We ran GGA-PBEsol on a neutral zinc vacancy (V_Zn) in rhombohedral ordered Hg0.5Zn0.5Te [R3m] (in-plane biaxial strain of +2.4%, (0001) orientation (pseudocubic {111}), 28-atom simulation cell) and found that its total spin moment ms of the cell is 0.034 μB and its highest spin magnetic moment among all atomic sites is 0.003 μB.
We ran GGA-PBEsol on a neutral nitrogen vacancy (V_N) (next to 3 Hf and 1 Zr) in a sheet of Cl2HfN2Zr (calculated in a cell of 24 atoms) (remark: doubtful) and found that its total spin moment ms of the cell is 0.086 μB and its highest spin magnetic moment among all atomic sites is 0.008 μB.
When Cr substituting for Mn in CsKMnH6 [F-43m] (1 in 4) is calculated with r²SCAN, the total spin moment ms of the cell is 11 μB and the highest spin magnetic moment among all atomic sites is 3.149 μB.
We ran PBE+D3(BJ) on indium at the tin position (In_Sn) in a sheet of S2SnZn (25% In-doped) (remark: doubtful: the moment doesn't fit the electron count, so bands are partly filled on this k-mesh) and found that its total spin moment ms of the cell is 0.875 μB and its highest spin magnetic moment among all atomic sites is 0.235 μB.
When nitrogen at the oxygen position (N_O) (site 2 of 3) in epsilon-MoO3 (1/24 substitution) is calculated with rev-vdW-DF2, the total spin moment ms of the cell is 0.999 μB and the highest spin magnetic moment among all atomic sites is 0.492 μB.
When a neutral Mg vacancy in MgO [Fm-3m] (32-atom cell) is calculated with SCAN, the total spin moment ms of the cell is 2 μB and the highest spin magnetic moment among all atomic sites is 0.179 μB.
When fluorine at the oxygen position (F_O) (next to 1 Sc and 2 Ta) in orthorhombic O4ScTa [Cmmm] (doped at 1 in 16, biaxially strained by -3% in the (100) plane (tetragonal {110})) is calculated with GGA-PBEsol (remark: doubtful: the moment doesn't fit the electron count, so bands are partly filled on this k-mesh), the total spin moment ms of the cell is 0.500 μB and the highest spin magnetic moment among all atomic sites is 0.125 μB.
When neutral fluorine at an interstitial site (F_i) in rhombohedral MgO6Si2Zn [R3] (calculated in a cell of 40 atoms) is calculated with r²SCAN, the total spin moment ms of the cell is 1 μB and the highest spin magnetic moment among all atomic sites is 0.547 μB.
When a neutral native phosphorus interstitial (P_i) in cubic AlB3P4 [P-43m] (calculated in a cell of 32 atoms) is calculated with GGA-PBEsol, the total spin moment ms of the cell is 0.992 μB and the highest spin magnetic moment among all atomic sites is 0.052 μB.
When germanium at the phosphorus position (Ge_P) in tetragonal AlPS4 [I-4] (20% Ge-doped) is calculated with r²SCAN, the total spin moment ms of the cell is 0.999 μB and the highest spin magnetic moment among all atomic sites is 0.094 μB.
We ran DFT-LDA on titanium at the gallium position (Ti_Ga) (site 1 of 2) in defect chalcopyrite Ga2HgSe4 (10% Ti-doped) and found that its total spin moment ms of the cell is 0.926 μB and its highest spin magnetic moment among all atomic sites is 0.647 μB.
When silver at the zinc position (Ag_Zn) in tetragonal N2Sr2Zn [I4/mmm] (1/5 substitution) is calculated with GGA-PBE (remark: doubtful), the total spin moment ms of the cell is 0.265 μB and the highest spin magnetic moment among all atomic sites is 0.094 μB.
When a neutral Si vacancy in willemite-II Si3N4 [I-43d] (28-atom cell) is calculated with DFT-LDA, the total spin moment ms of the cell is 4 μB and the highest spin magnetic moment among all atomic sites is 0.643 μB.
We ran GGA-PBE on germanium at the silicon position (Ge_Si) in full-Heusler Co2FeSi (25% Ge-doped) and found that its total spin moment ms of the cell is 22.46 μB and its highest spin magnetic moment among all atomic sites is 2.854 μB.
When a neutral sulfur-on-gallium antisite (S_Ga) (site 8 of 8) in trigonal ordered GaSe0.875S0.125 [P3m1] (calculated in a cell of 48 atoms) is calculated with PBE+D3(BJ) (remark: doubtful: the moment doesn't fit the electron count, so bands are partly filled on this k-mesh), the total spin moment ms of the cell is 0.789 μB and the highest spin magnetic moment among all atomic sites is 0.122 μB.
When a neutral La vacancy in La2O3 [P6/mmm] (30-atom cell) is calculated with WC (remark: doubtful: the moment doesn't fit the electron count, so bands are partly filled on this k-mesh), the total spin moment ms of the cell is 2.482 μB and the highest spin magnetic moment among all atomic sites is 0.194 μB.
We ran r²SCAN on hydrogen at the oxygen position (H_O) in β-cristobalite O2Si [I-42d] (1/16 substitution) and found that its total spin moment ms of the cell is 1 μB and its highest spin magnetic moment among all atomic sites is 0.203 μB.
When zinc at the indium position (Zn_In) (site 4 of 4) in rhombohedral AlAs2In4P3 [R3m] (6.25% Zn-doped) is calculated with GGA-PBE (remark: doubtful), the total spin moment ms of the cell is 0.138 μB and the highest spin magnetic moment among all atomic sites is 0.026 μB.
When hafnium at the niobium position (Hf_Nb) in rhombohedral Li2NbO6Ta [R3] (1/4 substitution) is calculated with GGA-PBE (remark: doubtful), the total spin moment ms of the cell is 0.998 μB.
We ran PBE+D3 on nitrogen at the oxygen position (N_O) in 2H-AgGaO2 (25% N-doped) and found that its total spin moment ms of the cell is 1 μB and its highest spin magnetic moment among all atomic sites is 0.796 μB.
When titanium at the scandium position (Ti_Sc) (site 1 of 2) in rhombohedral AlInO6Sc2 [R3] (1/8 substitution) is calculated with GGA-PBEsol, the total spin moment ms of the cell is 0.924 μB and the highest spin magnetic moment among all atomic sites is 0.743 μB.
We ran r²SCAN on gold at the manganese position (Au_Mn) in orthorhombic MnRb2S2 [Ibam] (1/6 substitution) (remark: not the ground state) and found that its total spin moment ms of the cell is 24 μB and its highest spin magnetic moment among all atomic sites is 4.152 μB.
We ran DFT-LDA on antimony at the selenium position (Sb_Se) (site 6 of 6) in trigonal ordered GaTe0.25Se0.75 [P3m1] (1/18 substitution) (remark: doubtful) and found that its total spin moment ms of the cell is 0.127 μB and its highest spin magnetic moment among all atomic sites is 0.022 μB.
When bismuth at the silicon position (Bi_Si) in rhombohedral Mg2O6SiTi [R3] (1/4 substitution) is calculated with GGA-PBE, the total spin moment ms of the cell is 1 μB and the highest spin magnetic moment among all atomic sites is 0.171 μB.